Calculations on Bi on Ru's site in RuAl [Pm-3m] with DFT (r2SCAN) yield a Bader charge of Bi of -0.57 e, a magnetic moment of Bi of 0 μB, a relaxation volume of 12.5 Å³, a shortest Bi-Al distance of 2.82 Å and a shortest Bi-Ru distance of 2.91 Å.